Calculated properties

Crystal & Symmetry & Case & measured & Method & Remark & Result \\
\hline
K2TeO3 & P-3 & fluorine at the oxygen position (FO) & - & r2SCAN with HSE06 band edges & - & (+/-) level relative to the valence band maximum 3.04 eV; (+/-) level's depth below the conduction band minimum 1.71 eV \\
Sr2Ge2Se5 & P2_1/c & nitrogen at the selenium position (NSe), site multiplicity 4, Wyckoff letter e, coordinates 0.1 0.09 0.94 & - & HSE06 & further charges may be stable & (+/-) level relative to the valence band maximum 0.44 eV; (+/-) level's depth below the conduction band minimum 1.70 eV \\
LiNbAs2O7 & P1 & vacancy on the oxygen sublattice (VO), on the 1a site, fractional coordinates 0.96, 0.01, 0.64 & - & DD-RSH-CAM & From another starting structure this defect rearranged the whole cell, so a lower form exists, its energies are upper limits, and its levels may be wrong & (2+/0) level relative to the valence band maximum 2.87 eV; (2+/0) level's depth below the conduction band minimum 2.80 eV; (0/2-) level relative to the valence band maximum 3.97 eV; (0/2-) level's depth below the conduction band minimum 1.70 eV \\
orthorhombic SnSe & Pnma & interstitial hydrogen (H_i) & - & r2SCAN+rVV10 with HSE06 band edges & - & (+/-) level relative to the valence band maximum 0.92 eV; (+/-) level's depth below the conduction band minimum 0.12 eV \\
Ca4SiN4 & P2_1/c & phosphorus at the silicon position (PSi) & - & HSE06 & - & (+/0) level relative to the valence band maximum 2.43 eV; (+/0) level's depth below the conduction band minimum 0.03 eV \\
BaTi2F10 & C2/c & La on Ba's site & - & r2SCAN with HSE06 band edges & further charges may be stable; Its formation energy is below zero at every Fermi level, so either the crystal takes up this defect in bulk, or a competing phase that would limit it isn't listed & (+/0) level relative to the valence band maximum 4.49 eV; (+/0) level's depth below the conduction band minimum 1.71 eV \\
h-GaTe & - & antimony at the tellurium position (SbTe) & - & r2SCAN+rVV10 with HSE06 band edges & - & (0/-) level relative to the valence band maximum 0.04 eV; (0/-) level's depth below the conduction band minimum 0.86 eV \\
K2GeAs2 & Ibam & vacancy on the arsenic sublattice (VAs) & - & r2SCAN+rVV10 with HSE06 band edges & - & (+/0) level relative to the valence band maximum 0.50 eV; (+/0) level's depth below the conduction band minimum 1.07 eV; (0/-) level relative to the valence band maximum 0.86 eV; (0/-) level's depth below the conduction band minimum 0.72 eV \\
InGaZnO4 & P2/m & tungsten at the indium position (WIn), atomically ordered alloy & - & HSE06 & W_In(+3) may not be converged & (3+/2+) level relative to the valence band maximum 2.03 eV; (3+/2+) level's depth below the conduction band minimum 0.95 eV \\
KAg5S3 & P-62c & K vacancy, site 2a at 0 0 0 & - & r2SCAN with HSE06 band edges & - & (0/-) level relative to the valence band maximum 0.14 eV; (0/-) level's depth below the conduction band minimum 1.06 eV \\
4H-SiC & P6_3mc & hydrogen–nitrogen defect pair (H_i–N_i) & - & r²SCAN & - & (+/0) level relative to the valence band maximum 0.31 eV \\
Si & - & nitrogen substitutional (NSi) & Si (Fd-3m): defect level below the conduction band = 0.19 eV (for N, donor, off-center substitutional) & r²SCAN & - & (+/0) level relative to the valence band maximum 0.17 eV; (0/-) level relative to the valence band maximum 0.68 eV \\
Tm4O4(BO3)Cl & P2_1/c & oxygen-on-chlorine antisite (OCl) & - & r2SCAN with HSE06 band edges & 4f levels left out & (2+/+) level relative to the valence band maximum 0.52 eV; (2+/+) level's depth below the conduction band minimum 6.02 eV; (+/0) level relative to the valence band maximum 1.74 eV; (+/0) level's depth below the conduction band minimum 4.79 eV; (0/-) level relative to the valence band maximum 1.76 eV; (0/-) level's depth below the conduction band minimum 4.77 eV \\
SrY2O4 & Pnma & interstitial hydrogen (H_i) & - & r2SCAN with HSE06 band edges & - & (+/-) level relative to the valence band maximum 3.50 eV; (+/-) level's depth below the conduction band minimum 1.81 eV \\
B-Ta2O5 & - & interstitial ruthenium (Ru_i) & - & r2SCAN with HSE06 band edges & further charges may be stable & (+/0) level relative to the valence band maximum 4.04 eV; (+/0) level's depth below the conduction band minimum 0.65 eV \\
4H-ZnS & - & sulfur-on-zinc antisite (SZn), on the 2b lattice site, (x, y, z) = (1/3, 2/3, 0.25) & - & r2SCAN with HSE06 band edges & - & (-/2-) level relative to the valence band maximum 2.34 eV; (-/2-) level's depth below the conduction band minimum 1.06 eV \\
CaLaGa3S7 & P2_1 & holmium at the calcium position (HoCa) & - & r2SCAN with HSE06 band edges & 4f levels left out & (+/-) level relative to the valence band maximum 2.71 eV; (+/-) level's depth below the conduction band minimum 0.62 eV \\
Zn2GaPN4 & I-4 & N on Ga's site & - & r2SCAN with HSE06 band edges & - & (-/2-) level relative to the valence band maximum 3.57 eV; (-/2-) level's depth below the conduction band minimum 0.31 eV \\
BaGaF5 & P2_12_12_1 & interstitial gallium (Ga_i) & - & HSE06 & further charges may be stable & (3+/+) level relative to the valence band maximum 4.77 eV; (3+/+) level's depth below the conduction band minimum 3.77 eV \\
sulvanite Cu3NbTe4 & P-43m & tungsten at the niobium position (WNb) & - & r2SCAN+rVV10 with HSE06 band edges & further charges may be stable & (+/0) level relative to the valence band maximum 1.08 eV; (+/0) level's depth below the conduction band minimum 0.44 eV \\
Ba2MgAs2 & Cmc21 & Se on As's site, site 4a at 0 0.44 0.8 & - & HSE06 & - & (+/0) level relative to the valence band maximum 1.44 eV; (+/0) level's depth below the conduction band minimum 0.02 eV \\
cubic Sc2O3 & - & magnesium at the scandium position (MgSc), 24d site (0.29, 0, 0.25) & - & DD-RSH-CAM & further charges may be stable & (+/-) level relative to the valence band maximum 1.92 eV; (+/-) level's depth below the conduction band minimum 5.36 eV \\
CuHg2GaS4 & I-4 & silicon at the gallium position (SiGa) & - & r2SCAN with HSE06 band edges & - & (+/0) level relative to the valence band maximum 0.97 eV; (+/0) level's depth below the conduction band minimum 0.00 eV \\
Al4GeO8 & C2/m & interstitial hydrogen (H_i) & - & HSE06 & - & (+/-) level relative to the valence band maximum 4.50 eV; (+/-) level's depth below the conduction band minimum 1.44 eV \\